Simulation summary

compound & symmetry & case & functional & result \\
\hline
trigonal CdO₆STi & P312 & - & B3LYP & atomic volume 11.1 Å3/atom \\
monoclinic C₃GeSi₂ & Cm & -1% biaxial strain in the (001) plane & PET-OMat-S (machine-learned potential) & atomic volume 11.3 Å3/atom \\
orthorhombic FH₂Li₃ & Immm & - & AK13 & mean electronic dielectric constant ε∞ 2.402; static refractive index n(0) averaged over directions 1.550 \\
Zr4RhIn & P4/mmm & - & MACE-MPA-0 (machine-learned potential) & atomic volume 21.0 Å3/atom \\